Simulation summary

Calculations on Ir_Ta in a-TaN (site average) with PBEsol on r²SCAN geometries (remark: not checked against measurements; a learned potential made the glass) yield a substitutional energy with respect to bulk iridium and bulk tantalum of 2.83 eV. With PBE0-D3(BJ)/SMD//B3LYP-D4, we obtain for Si-O bond breaking by H₃PO₄ (aqueous, SiO_xN_y cluster model Si(NH₂)₂(OH)-OSiH₃) (3 additional explicit water molecules, 1 M etchant, associative mechanism) (remark: this method missed its lab check) a Gibbs energy change ΔG for forming the prereaction complex from the separated reactants at 25 °C of -20.2 kJ mol⁻¹, a G(TS1) − ΣG(isolated reactants) at 25 °C (Si–O bond formation and 3 H transfers) of 0.1 kJ mol⁻¹, a free energy of intermediate 1 (adduct) at 25 °C with respect to the separated reactants of -35.5 kJ mol⁻¹, a free energy of the second transition state (2 hydrogen transfers) with respect to the isolated reactants at 25 °C of -25.5 kJ mol⁻¹, a ΔG(IM2) relative to isolated reactants (adduct, T = 25 °C) of -63.6 kJ mol⁻¹ and a relative Gibbs energy of the third transition state (Si-O bond formation, 25 °C, separated reactants = 0) of -30.2 kJ mol⁻¹. Calculations on H atom transfer from adsorbed Ni(CH₂CHCH₂)₂ to the Si-terminated NiSi₂(111) surface, leaving Ni(CH₂CHCH₂)(CH₂CCH₂)* with harmonic transition-state theory on rev-vdW-DF2 (remark: this method missed its lab check on barriers; the barrier may be too low, as DFT didn't follow the whole path) yield a log10(kf/s⁻¹) at 200 °C of -0.3, a log10(kf/s⁻¹) at 300 °C of 2.2, a log10(kf/s⁻¹) at 400 °C of 3.9, a log10 of the reverse rate coefficient in s⁻¹ per surface site at 300 °C, for unit coverages of the reacting species of 3.7 and a log10 of the reaction probability per incident gas molecule at 300 °C of 0.0. Calculations on an isolated S⁰–Rb⁰ atom pair (lab energies for S on stationary Rb, classical scattering off the repulsive wall of the lowest electronic state found) with scalar-relativistic r²SCAN (remark: not checked against measurements) yield a nuclear contribution to the stopping cross section at 138 eV of 221 eV Å², a nuclear contribution to the stopping cross section at 413 eV of 389 eV Å², a nuclear contribution to the stopping cross section at 1375 eV of 614 eV Å² and a nuclear contribution to the stopping cross section at 4125 eV of 873 eV Å². Calculations on gas-phase negative ion formation via e⁻ + RuBr(CO)₃ → Ru(CO)₃ + Br⁻ with PBE0-D3(BJ)//ωB97X-D3(BJ) (remark: not checked against measurements) yield a thermochemical onset at 0 K of -0.20 eV. With spin-polarized r²SCAN+rVV10 on geometries relaxed without spin, we obtain for a shorted capacitor of wurtzite AlN (0001) between Ti-ended TiN(111) electrodes (6 cation planes thick, rock-salt TiN strained to fit the film, abrupt single-domain model) (remark: the same calculation in r2SCAN+rVV10 missed its lab check; the film is so thin that its interfaces distort its middle; sensitive to spin; includes any change in the interface's bonding) an n-type SBH difference between polarization states (away from minus toward the electrode) of -0.16 eV. With HSE06 hybrid DFT, we obtain for a Si dangling bond (backed by three Si, a centre of the Pb family) near the interface of HfO₂/SiO₂ on a Si(110) substrate (0.8 Å deep in Si, interface 1, top SiO₂/Si(110) interface) (remark: one site in one model) a net magnetic moment (spin only) in charge state 0 of 1 μ_B, a nearest-neighbor distance of the Si atom, to Si, charge state 0 of 2.311 Å, a q_IAO(Si), charge state 0 of -0.10 e and a largest local magnetic moment by Hirshfeld analysis, on Si, charge state 0 of 0.56 μ_B. With LAK on r²SCAN geometries, we obtain for InGaZnO4 (R3m) with Ta on 25% of the In sites (3.1×10²¹ cm⁻³) (crystal with Ga and Zn in separate layers, periodic array of neutral dopants, at the undoped r2SCAN lattice, no spin-orbit coupling) (remark: not checked against measurements) a mean energy of the second-lowest majority-spin Ta d level in the conduction band (above the valence band edge) of 4.22 eV, a bottom of the second-lowest majority-spin Ta d level in the conduction band (above the valence band edge) of 3.89 eV, a top of the second-lowest majority-spin Ta d level in the conduction band (above the valence band edge) of 4.59 eV, a filling of the second-lowest majority-spin Ta d level in the conduction band of 0.0 % and a share on Ta of the second-lowest majority-spin Ta d level in the conduction band of 64 %. With r2SCAN meta-GGA, we obtain for Mg₃Hg (R32) (r2SCAN-relaxed structure) a ρ₀λ product along a (constant mean free path approximation) of 17.0 ×10⁻¹⁶ Ω m², a ρ₀λ product along c (constant mean free path approximation) of 18.7 ×10⁻¹⁶ Ω m² and a resistivity times electron mean free path (same λ for all states, from the directional mean of the conductivity) of 17.5 ×10⁻¹⁶ Ω m². Calculations on a free-standing (010) film of 5 cation layers cut from monoclinic (P21/c) Hf0.5Zr0.5O2 (Hf and Zr in alternate planes, bare) with r²SCAN+rVV10 (remark: not checked against measurements; it may have no barrier to the lower form; only metastable; the k-mesh can miss a band edge) yield an electron affinity Eea of the termination with the higher vacuum energy, using the bulk conduction band edge of 3.89 eV and a depth of the bulk conduction band minimum below vacuum on the lower-vacuum-level side of 3.71 eV. Calculations on wurtzite AlN:La with 8.33% cation substitution and La columns running along the c axis (no applied stress or strain, modeled with an Al₄₄La₄N₄₈ cell) with DFT (PBEsol) (remark: not checked against measurements) yield a lattice parameter a of 3.175 Å and a c of 5.104 Å. With ωB97M-V//ωB97X-D3(BJ), we obtain for the gas-phase dissociation P(OMe)2⁻ → P(OMe)⁻ + OCH3 (remark: not checked against measurements) an E_diss at 0 K of 3.51 eV. With ωB97M-V/SMD//B3LYP-D4, we obtain for the aqueous cleavage of the Hf-O bond of Hf(OH)3-OTi(OH)3 (a cluster model of doped or mixed HfO2) by HF with H3O⁺ (3 additional explicit water molecules, 1 M preassociated etchant, incoming ligand binds to the metal first) (remark: this method missed its lab check; no saddle was found, so a constrained structure stands in for it; includes the metal's uptake of water; the metal may hold too few waters; forms with a further bridge, which can be much lower, were left out) a Gibbs free energy of TS3 (Hf-O bond cleavage) relative to the separated reactants at 25 °C of -58.4 kJ mol⁻¹. With DFT (PBEsol), we obtain for Ti₂TlC MAX phase (r2SCAN-relaxed structure) a ballistic-limit conductance per cross-sectional area, current crossing the (0001) plane of 0.165 ×10¹⁵ S/m², a ballistic-limit conductance per cross-sectional area, current crossing the (10-10) plane of 0.444 ×10¹⁵ S/m², a ballistic-limit conductance per cross-sectional area, current crossing the (11-20) plane of 0.427 ×10¹⁵ S/m² and a ballistic-limit conductance per cross-sectional area, current crossing the (10-11) plane of 0.438 ×10¹⁵ S/m². With r²SCAN + Landauer transport, we obtain for the [1-210] symmetric tilt grain boundary with boundary plane (10-12) in hcp Ru (remark: this method missed its lab check; may not be converged) a specific resistance (resistance × area) of 0.544 fΩ m², a ⟨R⟩, average electron reflection probability of 48.6 % and a Landauer conductance per unit area of 0.8950 ×10¹⁵ S/m². Calculations on In_{Al} in corundum (Al₂O₃) (defect charge +1, electron spin 1/2, point symmetry ~C1) with DD-PBE0 on HSE06 geometries yield a summed spin population Σρ(Al) of -0.03 electrons, a summed spin population Σρ(In) of 0.00 electrons and a summed spin population Σρ(O) of 1.02 electrons. With one-shot HSE06 on r²SCAN+rVV10 orbitals and geometries, we obtain for a free-standing (110) film of 10 cation layers cut from zinc blende (F-43m) AlN (indexed with a = 4.4 Å, b = 4.4 Å, c = 4.4 Å, (2×2) slab, each surface with 3 adsorbed H₂O per 54 Å²) (remark: not checked against measurements; sensitive to the arrangement of H) a ΔIP vs. bare film (bulk VBM reference, mean of both surfaces) of 0.07 eV. With scalar-relativistic ωB97M-V, we obtain for an isolated pair of neutral Se and Pd atoms (lowest electronic state found, relative to the separate atoms) (remark: not checked against measurements) an interatomic potential at 1.4 Å of 24.54 eV, an interatomic potential at 1.5 Å of 14.32 eV, an interatomic potential at 1.6 Å of 7.791 eV, an interatomic potential at 1.8 Å of 1.045 eV and an interatomic potential at 2 Å of -1.411 eV. Calculations on an O atom (bonded to 2 In, 1 Ga and 1 Zn at 1.80 to 2.37 Å) in InGaZnO₄ in the amorphous phase (pristine structure from quench run 7) with r2SCAN meta-GGA (remark: such values missed their lab check; a learned potential made the glass; the sign means little, as η is near 1) yield a C_Q(¹⁷O) of -3.53 MHz and an electric field gradient asymmetry parameter of 0.93. Calculations on one impact of a neutral 5 eV Ar atom on C(0001) (graphite) (snapshot at maximum force on the projectile, 60° off normal, 0 K slab, initial line of flight 1.80 and 0.95 Å from two outermost-layer C atoms) with r²SCAN molecular dynamics (remark: one trajectory, not a mean) yield a force acting on the projectile of 3.0 eV/Å, a d(projectile–nearest C) of 2.54 Å and a depth z of the projectile (z = 0 at the topmost host atom, z > 0 below) of -2.32 Å. With r²SCAN-D4//ωB97X-D3(BJ), we obtain for the gas-phase reaction HN(CH3)2 + SiCl(OSiH3)3 → HCl + Si(OSiH3)3(N(CH3)2) (second reactant: a molecular model of a chloride; surface modeled: silica) (remark: not checked against measurements) an enthalpy of the singlet transition state for step 2 of 2 relative to the separated reactants at 298 K of -23.3 kJ mol⁻¹. With PBEsol on r²SCAN geometries, we obtain for the model's 2 Hf atoms bonded to eight O in the amorphous HfO2 in a stack of TaN(001)/a-HfO₂/TaN(001) stack (remark: atoms' shifts narrowly missed their lab check; one small model of the interface; the shift's zero is unsure by a few tenths of an eV; the frozen core made Hf's shifts 21% too large in test molecules) a Hf 4f ΔBE (initial state, mean) vs. the a-HfO₂ average at 3–5.5 Å from the metal of 0.10 eV, a minimum initial-state Hf 4f core-level shift relative to the mean line in amorphous HfO₂ 3 to 5.5 Å from the metal of 0.00 eV and a maximum initial-state Hf 4f core-level shift relative to the mean line in amorphous HfO₂ 3 to 5.5 Å from the metal of 0.19 eV. Calculations on Co_{Al} in GaAl₇N₈ (Cm) (atomically ordered alloy, substitution at the 2a Wyckoff site, 4 neighbouring N atoms, average site–N distance 1.90 Å) with r2SCAN meta-GGA yield a number of unpaired electrons per defect of charge +2 of 0.0, a number of unpaired electrons per defect of charge 0 of 4, a number of unpaired electrons per defect of charge -1 of 3, a μ_Co in the PAW sphere at defect charge state q = 0 of 2.85 μ_B and a μ_Co in the PAW sphere at defect charge state q = -1 of 2.49 μ_B. With PBE0-D3(BJ)//ωB97X-D3(BJ), we obtain for the gas-phase dissociative ionization e⁻ + MoCl4(NCMe)2 → MoCl4(NCMe) + MeCN⁺ + 2 e⁻ (NCMe: acetonitrile) (remark: not checked against measurements) a thermochemical onset at 0 K of 12.35 eV.